DFT results

compound  case  theory  remark  result
amorphous In-Ga oxide (In:Ga = 1:2)  H atom (neighbours In at 1.86 Å (which has 4 O), In at 1.97 Å (5 O); nearest O at 2.58 and 2.58 Å) at interstitial H (charge -1; as H on metal; nearest metals In at 1.9 Å, In at 2.0 Å, Ga at 3.2 Å, Ga at 3.2 Å and In at 3.5 Å)  HSE06 on r2SCAN geometries  such values missed their lab check, which had only other elements; a learned potential made the glass; usually not the lowest form at this charge; includes a lasting rearrangement of the glass  quadrupole coupling C_Q of ²H 0.042 MHz; field-gradient asymmetry η 0.54
amorphous InGaZnO4 cooled from the melt at 3 K/ps  O atom (bonded to 1 In, 1 Ga and 2 Zn; 3.80 Å from the defect) at an O vacancy (charge +2; the missing O was bonded to 3 Ga; nearest metals Ga at 1.6 Å, Ga at 2.1 Å, Ga at 2.7 Å, Ga at 2.7 Å and In at 3.2 Å)  DFT-r2SCAN  such values missed their lab check; a learned potential made the glass; includes a lasting rearrangement of the glass  quadrupole coupling C_Q of ¹⁷O -3.09 MHz; field-gradient asymmetry η 0.88